Simulation summary

orthorhombic Al4Sb3Se (Cmmm, #65) by MACE-MPA-0 (machine-learned potential) => minimum optical phonon frequency ω_min at the Γ point (imaginary modes negative) -60.06 cm⁻¹
monoclinic Hg3HfSe2Br6 (P2_1/c, #14), +1.12% shear deformation between [100] and [010] by PBEsol => direction-averaged hole mass m_h (harmonic mean) 1.178 m_0, energy relative to the unstrained structure 0.063 meV/atom, shear component of the stress tensor 0.138 GPa